GeSiO4 in P21/c, (010) surface, 8.7 Å film by rigid-ion Morse (force field) => γ_surf 1.89 J/m²
tetragonal SrTiO3 in I4/mcm, (100) surface, 5.5 Å film by GGA-PBEsol => γ_surf 0.99 J/m²
Cu2NiSn in Pmn21, (100) surface, 8.5 Å film by MACE-MPA-0 (machine-learned potential) => γ_surf 0.95 J/m²
YCuCoP2 (100) in I-4m2, 7.7-Å-thick slab by MACE-MPA-0 (machine-learned potential) => γ_surf 1.34 J/m²
lutetium monosulfide (LuS) in P63/mmc, (10-10) facet, 15.7-Å-thick slab by MACE-MPA-0 (machine-learned potential) => γ_surf 0.83 J/m²
cesium tin(IV) iodide (Cs2SnI6) in Fm-3m, (111) facet, 20.0-Å-thick slab by GGA-PBEsol => γ_surf 0.06 J/m²
CaC2-type lutetium dicarbide (100), 3.5-Å-thick slab by revPBE+D3(BJ) (remark: doubtful: it includes the strain energy of another functional's geometry) => γ_surf 1.50 J/m²
Ta2Ga3 (100) in P4/m, 9.5-Å-thick slab by r²SCAN (remark: doubtful: it includes the strain energy of another functional's geometry) => γ_surf 1.91 J/m²
LaNiSi2 (001) in Cmcm, 4.1-Å-thick slab by GGA-PBE => γ_surf 1.32 J/m²
gallium antimonide (GaSb) in I-4m2, (100) facet, 13.6-Å-thick slab by LDA (remark: doubtful: it includes the strain energy of another functional's geometry) => γ_surf 0.58 J/m²
Ni in Fm-3m, (001) surface, 10.6 Å film by GGA-PBE => γ_surf 2.25 J/m²; vs experiment: Ni (Fm-3m): mean surface energy 2.28 J/m² (crystal-vapor)
rocksalt tantalum carbide (001) in Fm-3m, 8.9-Å-thick slab by GGA-PBEsol (remark: doubtful: it includes the strain energy of another functional's geometry) => γ_surf 1.84 J/m²; vs experiment: TaC (phase not stated): mean surface energy 1.29 J/m² (1373 K)
cassiterite (tin dioxide), (001) facet, 9.7-Å-thick slab by r2SCAN+D3(BJ) => γ_surf 2.30 J/m²
CdGeN2 in R3m, (11-20) surface, 5.0 Å film by SevenNet-l3i5 (machine-learned potential) => γ_surf 0.74 J/m²
CaCd2P2 (11-20) in P-3m1, 8.6-Å-thick slab by PBEsol+D3(BJ) (remark: doubtful: it includes the strain energy of another functional's geometry) => γ_surf 1.14 J/m²
InN in F-43m, (110) surface, 14.1 Å film by PET-MAD-S 1.6 (machine-learned potential) => γ_surf 1.50 J/m²
B20 RuGe (001), 7.2-Å-thick slab by SevenNet-0 (machine-learned potential) => γ_surf 1.18 J/m²
CdZnO2 (010) in Pmc21, 18.0-Å-thick slab by GGA-PBEsol => γ_surf 0.86 J/m²
pyrite-type cobalt ditelluride (110), 8.9-Å-thick slab by LDA (remark: doubtful: it includes the strain energy of another functional's geometry) => γ_surf 0.85 J/m²
zirconia (ZrO2) in P42/nmc, (100) facet, 9.0-Å-thick slab by GGA-PBEsol => γ_surf 1.53 J/m²; vs experiment: ZrO2 (tetragonal, P42/nmc): mean surface energy 0.9 J/m² (powder, nanostructure, surface enthalpy, nanocrystalline, area from XRD crystallite size, oxide melt solution calorimetry)
MnZnTe2 (11-20) in R3m, 8.7-Å-thick slab by PET-OMat-S (machine-learned potential) (remark: not the ground state) => γ_surf 0.26 J/m²
LiAgCl2 (11-20) in R-3m, 3.7-Å-thick slab by GGA-PBEsol => γ_surf 0.17 J/m²
ThCr2Si2-type BaRh2As2 (101), 3.8-Å-thick slab by r2SCAN+rVV10 (remark: doubtful: it includes the strain energy of another functional's geometry) => γ_surf 1.17 J/m²
Si6C3SnGe2 (010) in Cm, 10.8-Å-thick slab by r2SCAN+SOC (remark: doubtful: it includes the strain energy of another functional's geometry) => γ_surf 1.39 J/m²
layered alpha-lithium aluminate (11-20), 5.6-Å-thick slab by rSCAN (remark: doubtful: it includes the strain energy of another functional's geometry) => γ_surf 2.22 J/m²
β-silicon nitride (0001), 7.3-Å-thick slab by GGA-PBEsol => γ_surf 2.91 J/m²; vs experiment: Si3N4 (phase not stated): mean surface energy 1.8 J/m² (clean powder surface)
MnFeNi (110) in Pmmm, 4.0-Å-thick slab by r²SCAN (remark: doubtful: it includes the strain energy of another functional's geometry) => γ_surf 1.69 J/m²
titanium orthosilicate (TiSiO4) in C2/m, (100) facet, 13.3-Å-thick slab by MACE-MPA-0 (machine-learned potential) => γ_surf 0.83 J/m²
B2 TiRu (110) in Pm-3m, 6.5-Å-thick slab by PET-OMat-S (machine-learned potential) => γ_surf 2.54 J/m²
Tl2AlInSe4 in I-42m, (100) surface, 12.0 Å film by rev-vdW-DF2 (remark: doubtful: it includes the strain energy of another functional's geometry) => γ_surf 0.31 J/m²
RbSn3 (0001) in P63/mmc, 5.4-Å-thick slab by vdW-DF-cx (remark: doubtful: it includes the strain energy of another functional's geometry) => γ_surf 0.33 J/m²
AlVC2 in P63mc, (11-20) surface, 4.9 Å film by PET-OMat-S (machine-learned potential) => γ_surf 1.96 J/m²